At the r2SCAN level, HfCrCuS₄ in P2 shows a mean atoms-in-molecules (AIM) charge on Cu of 0.62 e, a mean atoms-in-molecules (AIM) charge on Cr of 1.39 e, a mean atoms-in-molecules (AIM) charge on Hf of 2.22 e and a mean atoms-in-molecules (AIM) charge on S of -1.05 e.